Simulation summary

Task: estimate the DFT-r2SCAN result for Hf3FeCo2N (space group P4mm).
Answer: mass density 12.02 g/cc, E_hull (compound itself excluded from the hull) 159 meV/atom, cohesive energy of the solid 6.07 eV atom⁻¹ and density of states at the Fermi energy 0.48 per eV per atom

Q: What does r²SCAN+U give for NiCrO3 (space group P-1)?
A: The mass density is 5.50 g/cc and the E_hull (compound itself excluded from the hull) is 41 meV/atom.

Task: estimate the r²SCAN+rVV10 result for Ge2SiS6 (space group I212121).
Answer: net magnetic moment μ 0.00 μ_B/atom

Q: What does r²SCAN+U+rVV10 give for NiSb3O6 (space group P-3)?
A: The formation enthalpy is -1.39 eV atom⁻¹.